DFT results

Calculations on SeOH2 in Pca21 (at 1.5 GPa) with HSE06+D3 yield a d_max from Se to its first coordination shell of 1.479 angstrom and a volume change of -12.17 %.
Calculations on Cu2 Se2 Sn1 Te2 Zn1 in C2, No. 5 (+1.5% uniaxial strain along [001]) with DFT (r2SCAN) yield a d_max from Se to its first coordination shell of 2.615 angstrom and an average transverse strain of -0.552 %.